According to DFT (r2SCAN), the (101) surface of V3Cr2 (I4/mmm) has a surface formation energy of 2.68 J m⁻². According to r²SCAN+rVV10, the (112) face of orthorhombic Rb2Se2S (Cmc21, orthorhombic) has a surface formation energy of 0.29 J m⁻². At the DFT (r2SCAN) level, the (111) face of cubic InNbNi2 (Fm-3m, cubic) (nonmagnetic calculation) shows a surface formation energy of 1.87 J m⁻². According to DFT (r2SCAN), the (011) face of orthorhombic PdNiSi2 (Pmn21, orthorhombic) (nonmagnetic calculation) has a surface formation energy of 1.55 J m⁻². According to DFT (r2SCAN), the (100) face of β-HgS (F-43m, cubic) has a surface formation energy of 0.19 J m⁻². At the DFT (r2SCAN) level, the (130) face of tetragonal IrLa5Se4 (I4/m, tetragonal) shows a surface formation energy of 0.60 J m⁻². At the DFT (r2SCAN) level, the (10-11) surface of Ti2Cr3Si (P63/mmc) (no spin) shows a surface formation energy of 2.84 J m⁻². According to DFT (r2SCAN), the (310) face of antiperovskite TlTi3N has a surface formation energy of 1.85 J m⁻².